We ran PBEsol on sodium gallium arsenide (NaGaAs) [C2/m] ((001) in-plane biaxial strain of -1%) (remark: without LO-TO splitting) and found that its top optical phonon is 262 cm-1.